crystal  symmetry  method  result
CsGdCdSe3  Cmcm  r2SCAN+rVV10  electron DOS mass mde 21 m_0; conduction band effective density of states Nc at room temperature 2.4e+21 cm^-3; energy offset of the next same-spin conduction band 0.00 eV; hole mass 0.94 m_0; hole density-of-states effective mass 1.4 m_0; 300 K effective density of valence-band states NV 3.9e+19 cm^-3
Ba2GdCu5S6  C2/m, monoclinic  r2SCAN meta-GGA  electron DOS mass mde 1.5 m_0; conduction band effective density of states Nc at room temperature 4.7e+19 cm^-3; energy offset of the next same-spin conduction band 0.26 eV; hole mass 1.1 m_0; hole density-of-states effective mass 1.3 m_0; 300 K effective density of valence-band states NV 3.9e+19 cm^-3
YCuSnTe3  Cmcm, orthorhombic  r2SCAN+rVV10  electron DOS mass mde 1.1 m_0; conduction band effective density of states Nc at room temperature 2.9e+19 cm^-3; energy of the next conduction band above the lowest one 0.30 eV; hole mass 0.61 m_0; hole density-of-states effective mass 1.7 m_0; 300 K effective density of valence-band states NV 5.8e+19 cm^-3
Y2Te3  C2/c  r2SCAN+rVV10  electron DOS mass mde 0.49 m_0; conduction band effective density of states Nc at room temperature 8.6e+18 cm^-3; energy of the next conduction band above the lowest one 0.58 eV; hole mass 0.43 m_0; hole density-of-states effective mass 0.50 m_0; 300 K effective density of valence-band states NV 8.8e+18 cm^-3
Ba2IrO4  P4/mmm  r2SCAN meta-GGA  electron DOS mass mde 12 m_0; conduction band effective density of states Nc at room temperature 1e+21 cm^-3; energy offset of the next same-spin conduction band 0.00 eV; hole mass 12 m_0; hole density-of-states effective mass 15 m_0; 300 K effective density of valence-band states NV 1.4e+21 cm^-3
Au2Se3  C2/c  r2SCAN+rVV10  electron DOS mass mde 1.3 m_0; conduction band effective density of states Nc at room temperature 3.8e+19 cm^-3; energy of the next conduction band above the lowest one 0.18 eV; hole mass 1.0 m_0; hole density-of-states effective mass 2.4 m_0; 300 K effective density of valence-band states NV 9.4e+19 cm^-3
Li3GaP2  Ibam, orthorhombic  r2SCAN meta-GGA  electron DOS mass mde 0.37 m_0; conduction band effective density of states Nc at room temperature 5.7e+18 cm^-3; energy of the next conduction band above the lowest one 1.32 eV; hole mass 0.56 m_0; hole density-of-states effective mass 1.6 m_0; 300 K effective density of valence-band states NV 5e+19 cm^-3
double perovskite Sr2LaBiO6  -  r2SCAN meta-GGA  electron DOS mass mde 0.63 m_0; conduction band effective density of states Nc at room temperature 1.3e+19 cm^-3; energy of the next conduction band above the lowest one 0.35 eV; hole mass 2.7 m_0; hole density-of-states effective mass 3.4 m_0; 300 K effective density of valence-band states NV 1.6e+20 cm^-3
K2TlAsBr6  R3, rhombohedral  r2SCAN+rVV10  electron DOS mass mde 1.4 m_0; conduction band effective density of states Nc at room temperature 4.3e+19 cm^-3; energy of the next conduction band above the lowest one 0.00 eV; hole mass 0.30 m_0; hole density-of-states effective mass 0.28 m_0; 300 K effective density of valence-band states NV 3.8e+18 cm^-3
perovskite CsCaH3  Pm-3m  r2SCAN meta-GGA  electron DOS mass mde 0.99 m_0; conduction band effective density of states Nc at room temperature 2.5e+19 cm^-3; energy of the next conduction band above the lowest one 1.35 eV; hole mass 1.1 m_0; hole density-of-states effective mass 3.9 m_0; 300 K effective density of valence-band states NV 1.9e+20 cm^-3
NaLi2NpBr8  P-1, triclinic  r2SCAN+rVV10  electron DOS mass mde 13 m_0; conduction band effective density of states Nc at room temperature 1.2e+21 cm^-3; energy offset of the next same-spin conduction band 0.01 eV; hole mass 6.1 m_0; hole density-of-states effective mass 6.5 m_0; 300 K effective density of valence-band states NV 4.1e+20 cm^-3
Cs3Zn2PaO6  P-3m1, trigonal  r2SCAN meta-GGA  electron DOS mass mde 1.9 m_0; conduction band effective density of states Nc at room temperature 6.5e+19 cm^-3; energy of the next conduction band above the lowest one 0.75 eV; hole mass 2.0 m_0; hole density-of-states effective mass 3.4 m_0; 300 K effective density of valence-band states NV 1.6e+20 cm^-3
SrSn2F11  Cmmm, orthorhombic  r2SCAN meta-GGA  electron DOS mass mde 20 m_0; conduction band effective density of states Nc at room temperature 2.3e+21 cm^-3; energy offset of the next same-spin conduction band 3.08 eV; energy of the opposite-spin conduction band minimum above the CBM 3.09 eV; hole mass 3.8 m_0; hole density-of-states effective mass 5.2 m_0
LaUCl6  P-6, hexagonal  r2SCAN+U  electron DOS mass mde 22 m_0; conduction band effective density of states Nc at room temperature 2.6e+21 cm^-3; energy offset of the next same-spin conduction band 0.00 eV; hole density-of-states effective mass 18 m_0; 300 K effective density of valence-band states NV 2e+21 cm^-3; energy separation to the next valence band of the same spin 0.06 eV
BaYb2O4  Pnma, orthorhombic  r2SCAN meta-GGA  electron DOS mass mde 15 m_0; conduction band effective density of states Nc at room temperature 1.5e+21 cm^-3; energy offset of the next same-spin conduction band 0.00 eV; energy of the opposite-spin conduction band minimum above the CBM 2.50 eV; hole mass 2.6 m_0; hole density-of-states effective mass 1.6 m_0
GaNb4Te6Se2  Imm2, orthorhombic  r2SCAN+rVV10  electron DOS mass mde 0.65 m_0; conduction band effective density of states Nc at room temperature 1.3e+19 cm^-3; energy offset of the next same-spin conduction band 0.40 eV; energy of the opposite-spin conduction band minimum above the CBM 0.10 eV; hole mass 2.3 m_0; hole density-of-states effective mass 2.1 m_0
Bi2SiO5  Cmc21, orthorhombic  r2SCAN meta-GGA  electron DOS mass mde 0.68 m_0; conduction band effective density of states Nc at room temperature 1.4e+19 cm^-3; energy of the next conduction band above the lowest one 0.92 eV; hole mass 1.6 m_0; hole density-of-states effective mass 2.1 m_0; 300 K effective density of valence-band states NV 7.7e+19 cm^-3
BaAg2GeSe2S2  Fmm2, orthorhombic  r2SCAN+rVV10  electron DOS mass mde 0.20 m_0; conduction band effective density of states Nc at room temperature 2.3e+18 cm^-3; energy of the next conduction band above the lowest one 2.00 eV; hole mass 0.50 m_0; hole density-of-states effective mass 0.51 m_0; 300 K effective density of valence-band states NV 9.2e+18 cm^-3
C7H7ClN2O3  C2/c, monoclinic  r2SCAN+rVV10  electron DOS mass mde 6.3 m_0; conduction band effective density of states Nc at room temperature 4e+20 cm^-3; energy of the next conduction band above the lowest one 0.00 eV; hole density-of-states effective mass 24 m_0; 300 K effective density of valence-band states NV 3e+21 cm^-3; valence-band separation Ev1 − Ev2 0.00 eV
Rb4OSe  Fddd, orthorhombic  r2SCAN+rVV10  electron DOS mass mde 0.34 m_0; conduction band effective density of states Nc at room temperature 4.9e+18 cm^-3; energy of the next conduction band above the lowest one 1.12 eV; hole mass 18 m_0; hole density-of-states effective mass 19 m_0; 300 K effective density of valence-band states NV 2.1e+21 cm^-3
Ac2CrO6  C2/c  r2SCAN meta-GGA  electron DOS mass mde 17 m_0; conduction band effective density of states Nc at room temperature 1.7e+21 cm^-3; energy of the next conduction band above the lowest one 0.00 eV; hole mass 3.4 m_0; hole density-of-states effective mass 11 m_0; 300 K effective density of valence-band states NV 8.9e+20 cm^-3
PuSbO5  C2/c  r2SCAN meta-GGA  electron DOS mass mde 5.4 m_0; conduction band effective density of states Nc at room temperature 3.1e+20 cm^-3; energy offset of the next same-spin conduction band 0.00 eV; hole density-of-states effective mass 22 m_0; 300 K effective density of valence-band states NV 2.5e+21 cm^-3; energy separation to the next valence band of the same spin 0.12 eV
Sr2Ta2O7  C2/m, monoclinic  r2SCAN meta-GGA  electron DOS mass mde 6.3 m_0; conduction band effective density of states Nc at room temperature 3.9e+20 cm^-3; energy of the next conduction band above the lowest one 0.18 eV; hole mass 2.4 m_0; hole density-of-states effective mass 3.7 m_0; 300 K effective density of valence-band states NV 1.8e+20 cm^-3
CoU2O6  P321, trigonal  r2SCAN+U  electron DOS mass mde 20 m_0; conduction band effective density of states Nc at room temperature 2.2e+21 cm^-3; energy offset of the next same-spin conduction band 0.00 eV; energy of the opposite-spin conduction band minimum above the CBM 0.02 eV; hole density-of-states effective mass 24 m_0; 300 K effective density of valence-band states NV 2.9e+21 cm^-3